Simulation summary

According to HSE, interstitial hydrogen near the interfaces of a HfO2/SiO2 bilayer dielectric on Si(110) (3.4 Å into the Si from interface 1, the upper (110) face of Si against SiO2, bonded to 2 Si at charge +1, bonded to 1 Si at charge -1) (remark: one site in one model) has a net spin polarization N↑ − N↓ in charge state +1 of 0.00 μ_B, a d_min of the H atom (bond to Si, q = +1) of 1.611 Å and an IAO charge of the H atom, charge state +1 of -0.13 e. At the rev-vdW-DF2 on r2SCAN+rVV10 geometries level, one H atom on free-standing pristine monolayer 1H-WS2 (at the transition state for passing through) (remark: bonds of the sheet break open) shows a net magnetic moment of 1 μ_B. According to HSE, Al2O3/In0.5Ga0.5As(110) interface with a nearby indium vacancy (7.0 Å into the In0.5Ga0.5As from interface 2, the lower (110) face of In0.5Ga0.5As against Al2O3, at a site bonded to 4 As) (remark: one site in one model; the defect moves or rebonds away from this site) has a net spin polarization N↑ − N↓ in charge state +3 of 0.00 μ_B and a smallest As-As interatomic distance across the vacant site (charge state +3) of 2.48 Å. At the HSE level, H at an O vacancy near the interface of SiO2 with the polar faces of 4H-SiC (0.7 Å into the amorphous SiO2 from interface 2, the C face, (000-1), of 4H-SiC against SiO2) (remark: one site in one model) shows a net spin polarization N↑ − N↓ in charge state +1 of 0.00 μ_B, a d_min of the H atom (bond to C, q = +1) of 1.100 Å and an IAO charge of the H atom, charge state +1 of 0.17 e.